Simulation summary

[r2SCAN+rVV10] fluorosilicate glass (SiOF) with 7% F (modelled as Si36F8O68), reaction Si-O + HBr → Si-Br + H-O of one molecule with one Si-O bond, at one 1.62 Å bond picked as typical, with the attacked Si bonded to 4 O, and the leaving O to 2 Si at an angle of 150° to the bond, with the molecule beside it, before it reacts (remark: the glass is a bond-switching model): separation between the Si under attack and the departing O = 1.62 Å, r(Si_attacked–Br_molecule) = 3.78 Å, r(Br_mol···H_transferred) = 1.43 Å, separation between the departing oxygen and the hydrogen being transferred = 4.17 Å